{"formula": "reaction Mo(CH2CHCH2)Cp(CO)2* → Mo(cyclo[CCHCHCHCH])(CH2CHCH2)(CO)2* + H* on Mo(110) precovered with 1.7 (Cp) per nm²", "case": "simulation cell of 1.75 nm² in the surface plane", "xc": "rev-vdW-DF2", "remark": "this method missed its lab check on clean surfaces' barriers", "E_TS − E(gas-phase reactant) [eV]": -3.92, "transition-state energy relative to that on the clean surface, both referenced to the gas phase [eV]": 0.30}
{"formula": "reaction Cu(hfac)(vtms)* → Cu(vtms)* + hfac* on Al-terminated θ-CuAl2(001) precovered with 15.9 Al per nm²", "case": "1.83 nm² cell, hfac: hexafluoroacetylacetonate, vtms: vinyltrimethylsilane, SiC5H12", "xc": "RPBE//rev-vdW-DF2", "remark": "the saddle has no imaginary mode on a rigid slab; the surface itself rearranges; the top lies below the separated reactants or products", "E_TS − E(gas-phase reactant) [eV]": -0.56, "transition-state energy relative to that on the clean surface, both referenced to the gas phase [eV]": 0.59}
{"formula": "the reaction Rh(acac)3* → Rh(CH3C(O)CHC(CH2)O)(acac)2* + H* on Rh(111) precovered with 0.6 acac per nm²", "case": "1.57 nm² cell, acac: acetylacetonate", "xc": "RPBE//rev-vdW-DF2", "remark": "any barrier to entering the layer is left out", "E_TS − E(gas-phase reactant) [eV]": 2.40}
{"formula": "reaction Ru(CH2CHCHCH2)(PhEt)* → Ru(cyclo[C(CHCH3)CHCHCHCHCH])(CH2CHCHCH2)* + H* on Ru(0001) precovered with 3.8 NH per nm²", "case": "1.59 nm² cell, PhEt: ethylbenzene", "xc": "RPBE//rev-vdW-DF2", "E_TS − E(gas-phase reactant) [eV]": 1.25, "transition-state energy relative to that on the clean surface, both referenced to the gas phase [eV]": 1.09}
{"formula": "TiCl4* → TiCl3* + Cl* on Si-terminated C54-TiSi2(111) with 17.6 Ti/nm² preadsorbed", "case": "simulation cell of 1.36 nm² in the surface plane", "xc": "r2SCAN+rVV10//rev-vdW-DF2", "remark": "the same calculation in rev-vdW-DF2 missed its lab check on clean surfaces' barriers; the program warned about an electronic state", "E_TS − E(gas-phase reactant) [eV]": -5.91, "transition-state energy relative to that on the clean surface, both referenced to the gas phase [eV]": -5.38}
{"formula": "reaction Ir(EtCp)(cod)* → Ir(cyclo[C(CHCH3)CHCHCHCH])(cod)* + H* on Ir(111) precovered with 5.0 O per nm²", "case": "1.61 nm² cell, cod: 1,5-cyclooctadiene", "xc": "optB88-vdW//rev-vdW-DF2", "remark": "the same calculation in rev-vdW-DF2 missed its lab check on clean surfaces' barriers; any barrier to entering the layer is left out", "E_TS − E(gas-phase reactant) [eV]": -0.64}
{"formula": "splitting of chemisorbed SiClI3 into adsorbed SiClI2 and an iodine adatom on Si-terminated MoSi2(112) with the tetragonal structure", "xc": "r2SCAN+rVV10//rev-vdW-DF2", "remark": "the same calculation in rev-vdW-DF2 missed its lab check; the saddle is mainly another motion than the bond's breaking; further bonds break past the saddle", "E_TS − E(gas-phase reactant) [eV]": -1.71}
{"formula": "the reaction AlF2I* → AlFI* + F* on Al/Ni-terminated NiAl(110)", "xc": "optB88-vdW//rev-vdW-DF2", "remark": "the same calculation in rev-vdW-DF2 missed its lab check; the top lies below the separated reactants or products", "E_TS − E(gas-phase reactant) [eV]": -1.37}